Computed values

Q: What does SG4 give for La2AgAuO4 (P-1) (1 + 1 superlattice)?
A: The electron effective mass is 0.57 m_e.

Q: What does vdW-DF give for a two-dimensional (2D) nanosheet of Ni2AsSe2?
A: The work function is 5.28 eV.

Q: What does MACE-MPA-0 (machine-learned potential) give for CsAuSeS (Pmc2_1, No. 26) (2 + 2 superlattice)?
A: The formation energy is -0.61 eV/atom.

Q: What does r2SCAN+SOC give for 1T-HfSe2 (P-3m1, No. 164)?
A: The computed band gap is 0.52 eV.
Measurements on it find a band gap of 1.13 eV (n-type).

Task: estimate the r2SCAN+SOC result for Mg4Ta2Pd3Pt3 (Pmma, No. 51) (2 + 2 superlattice) (remark: doubtful: it includes the strain energy of another functional's geometry).
Answer: formation energy -0.67 eV/atom

Q: What does WC give for Sr2Rh (Fm-3m)?
A: The volume is 30.1 Å³/atom.

Task: estimate the rVV10 result for a two-dimensional (2D) nanosheet of CaMgSbI (two layers, turned 180°, I over Ca).
Answer: binding energy of the two layers 0.235 J/m²

Task: estimate the DFT (PBEsol) result for LaScW2Fe2 (Pmna, No. 53) (2 + 2 superlattice).
Answer: formation energy 0.16 eV/atom

Q: What does DFT (PBEsol) give for La2Se3 (P2_1/m, No. 11)?
A: The volume is 29.3 Å³/atom.

Task: estimate the DFT (PBEsol) result for Eu2Zn4Si3Ge (Amm2, No. 38).
Answer: density of states within about 0.4 eV of the Fermi level 0.678 states/eV per atom, spin polarisation near the Fermi level 58.81 % and largest spin moment on one atom 6.773 μB

Q: What does hybrid DFT (HSE06) give for AgNiIn2 (P-6m2, No. 187)?
A: The formation energy is 0.02 eV/atom.

Task: estimate the DFT (r2SCAN) result for BaLaLuO2 (Pmmn, No. 59) (2 + 2 superlattice).
Answer: formation energy -2.45 eV/atom

Task: estimate the hybrid DFT (HSE06) result for Cd3MgSe2S2 (R3m) (2 + 2 superlattice).
Answer: computed band gap 1.92 eV

Q: What does r2SCAN+rVV10 give for Ir2CoNi (I-4m2, No. 119)?
A: The volume is 12.2 Å³/atom.

Q: What does PET-OMat-S (machine-learned potential) give for Co2GaGe (Fm-3m)?
A: The shear modulus (Hill average) is 47.06 GPa, the Young's modulus (Hill average) is 128.3 GPa, the elastic constant C11 is 209.7 GPa, the elastic constant C12 is 129.2 GPa, the elastic constant C44 is 52.21 GPa and the Poisson's ratio (Hill average) is 0.363.

Task: estimate the DFT (r2SCAN) result for Zr2WSiGe (Pmc2_1, No. 26) (2 + 2 superlattice).
Answer: density of states within about 0.4 eV of the Fermi level 0.323 states/eV per atom

Q: What does r2SCAN+rVV10 give for a two-dimensional (2D) nanosheet of CrSCl (two layers, turned 180°, Cl over Cr) (remark: doubtful)?
A: The electron affinity is 5.68 eV.

Task: estimate the DFT (r2SCAN) result for MoPd2 (I4/mmm, No. 139).
Answer: lattice constant a 2.742 Å, lattice constant c 11.92 Å, density 11.45 g/cm³, mean distance to the nearest neighbour 2.741 Å and mean distance from Pd to its 12 nearest neighbours 2.776 Å

Task: estimate the DFT (PBEsol) result for HfZr6In (P-6m2, No. 187).
Answer: formation energy -0.11 eV/atom

Q: What does LAK give for Fe2CoAl4 (I4/mmm, No. 139) (remark: doubtful: the average over energy may be far from the value at the Fermi level itself, and can even change the other way)?
A: The density of states within about 0.4 eV of the Fermi level is 0.694 states/eV per atom.

Task: estimate the DFT (r2SCAN) result for CuAgCd10 (P4/mmm, No. 123) (1 + 1 superlattice).
Answer: density of states within about 0.4 eV of the Fermi level 0.346 states/eV per atom

Task: estimate the AM05 result for Ba4CuAuAs2 (P4/nmm, No. 129) (2 + 2 superlattice) (remark: doubtful).
Answer: electron effective mass 0.13 m_e

Task: estimate the hybrid DFT (HSE06) result for AlGaN2 (P3m1) (1 + 1 superlattice).
Answer: elastic Debye temperature 753.7 K

Q: What does DFT (PBEsol) give for Ni3Sn (P63/mmc)?
A: The formation energy is -0.24 eV/atom.
In the lab, it shows a formation enthalpy of -99.6 kJ/mol (LT, 298 K, nominal composition Ni0.74Sn0.26, tin solution calorimetry).